[DFT-PBEsol] V2WSi6 in C222: bulk modulus = 203 GPa
[PET-OMat-S (machine-learned potential)] HfZrTi2C2N2 in C2/m: bulk modulus = 242 GPa
[DFT-r2SCAN] AgAlSTe in Cc: bulk modulus = 56 GPa
[PET-OMat-S (machine-learned potential)] Sr2Pd3ZnAl2Ga2 in I212121: bulk modulus = 70 GPa